DFT results

the aqueous cleavage of the Si-N bond of Si(OPO(OH)2)(OH)2-NHSiH3 (a cluster model of nitride in phosphoric acid) by water (helped by NH3), 3 further explicit waters, etchant at 1 mol/L, associative path
functional: LC-ωPBE-D3(BJ)/SMD//B3LYP-D4
remark: this method missed its lab check
Gibbs energy of the reactant complex relative to the separated reactants (25 °C): -60.6 kJ/mol
Gibbs energy of the first transition state relative to the separated reactants (Si-O forms and H transfer, 25 °C): -9.5 kJ/mol
Gibbs energy of the intermediate relative to the separated reactants (adduct, 25 °C): -50.1 kJ/mol
Gibbs energy of the second transition state relative to the separated reactants (Si-N breaks, 25 °C): -41.5 kJ/mol
Gibbs energy of the product complex relative to the separated reactants (25 °C): -85.7 kJ/mol

bare W(110), ordered monolayer of the alcohol C10H5F17O (R-OH → RO* + ½ H2, R = 1H,1H,2H,2H-perfluorodecyl), 3.54 molecules per nm², 1 per cell
functional: rev-vdW-DF2
remark: this kind of calculation missed its lab check; such tilts were far too large
tilt of the tails from the surface normal: 31 degrees

wurtzite GaN [P63mc], Mg on Ga's site next to interstitial F, charge -1, spin 1/2, about Cs symmetry, nucleus: Mg with 1 F at 1.85 Å and 3 N at 2.00 to 2.04 Å, part of the defect, 2.88 Å from the atom with the most spin
functional: r2SCAN on HSE06 geometries
remark: the isotropic part lacks core polarization
isotropic ²⁵Mg hyperfine coupling a: 1.20 MHz
axial ²⁵Mg hyperfine coupling b (A∥ = a + 2b): -0.18 MHz

reactant complex of the gas-phase ligand exchange Ir(EtCp)(CO)2 + AlH3 → IrH(CO)2 + AlH2(EtCp), spin multiplicity 1
functional: PBE0-D3(BJ)//ωB97X-D3(BJ)
remark: not checked against measurements
enthalpy at 298 K relative to the separated reactants: -88.5 kJ/mol

Si–C bond cleavage in the SiC or SiCO cluster model Si(OH)F2-CH2SiH3 by H3PO4 in aqueous solution, microsolvated by 3 extra waters, 1 mol/L etchant, associative route
functional: PBE0-D3(BJ)/SMD//B3LYP-D4
remark: this method missed its lab check
Gibbs energy barrier at 25 °C (largest rise from the reactants or any minimum reached first): 156.8 kJ/mol
log10 of the Eyring rate per bond in s⁻¹ (25 °C, 1 mol/L of etchant): -14.7

otherwise H-covered Ge(110), reaction AlCl3(g) → AlCl2* + Cl* (dissociative adsorption) at two bonded surface atoms (bare Ge and bare Ge), 1.36 nm² cell
functional: HSE06-D3(BJ)//r2SCAN+rVV10 with a ωB97M-V cluster correction
remark: not checked against measurements
adsorption energy before reaction (negative if bound): -1.72 eV
reaction energy (from the separated reactants to the product): -1.50 eV

silylation channel of the gas-phase CoCl2 + Si2H6 reaction leading to Co(SiH3)Cl + SiH3Cl
functional: PBE0-D3(BJ)//ωB97X-D3(BJ)
remark: not checked against measurements
activation enthalpy at 298 K (from separated reactants, quartet path): 62.0 kJ/mol

Ru(C6H6)(chd) adsorbed on Al-terminated RuAl(100) precovered with 1.2 chd per nm², 1.61 nm² cell, chd: 1,3-cyclohexadiene
functional: rev-vdW-DF2
remark: this method missed its lab check on clean surfaces
adsorption energy (negative if bound): -0.78 eV
change in adsorption energy from the clean surface (positive if weaker): -0.15 eV

pristine Al(111) after an uptake of 4.8 Br atoms nm⁻², recoil ejection of AlBr from the surface, AlBr kicked as a unit along the outward surface normal, shared ligands included, bound by 7 Al-Al and 1 Br-Al bonds, Al 3.38 Å below the topmost atom, 0.83 nm² supercell, T = 0 K, one 3.276 eV recoil trajectory
functional: r2SCAN molecular dynamics
kinetic energy of the AlBr along the normal (at 23.26 fs): 2.83 eV
kinetic energy of the AlBr along the normal (at 46.64 fs): 2.26 eV
kinetic energy of the AlBr along the normal (at 73.91 fs): 1.74 eV
kinetic energy of the AlBr along the normal (at 101.18 fs): 1.29 eV
kinetic energy of the AlBr along the normal (at 140.14 fs): 0.78 eV
kinetic energy of the AlBr along the normal (at 186.89 fs): 0.43 eV

transition state of the gas-phase abstraction Ru(acac)3 + OH → Ru(CH3C(O)CHC(CH2)O)(acac)2 + H2O, triplet path; acac: acetylacetonate
functional: ωB97X-D3(BJ)
C-H distance (breaking bond): 1.22 Å
C-H Mayer bond order (breaking bond): 0.67
O-H distance (forming bond): 1.32 Å
O-H Mayer bond order (forming bond): 0.36

ruthenium [P6_3/mmc], ordered substitutional alloy with Cr occupying 1/16 of the Ru sites, neutral Ru15Cr supercell, space group P-6m2, uniaxial tension along [0001], all other stress components relaxed
functional: DFT (r2SCAN)
transverse strain (along [2-1-10], at 15% tensile strain): -2.4 %

interstitial H near the interface of Al2O3 on cation-terminated In0.5Ga0.5As(001), 0.6 Å into the amorphous Al2O3 from interface 1, the upper cation-terminated (001) face of In0.5Ga0.5As against Al2O3, bonded to 1 O at charge +1, bonded to 1 O at charge -1
functional: DFT (r2SCAN)
remark: one site in one model; includes a wider rearrangement of the stack; the H stays a proton, with its electrons on the stack's own atoms; not converged with the cell's size; the same calculation in HSE06 missed its lab check
effective correlation energy U (charge 0): -0.92 eV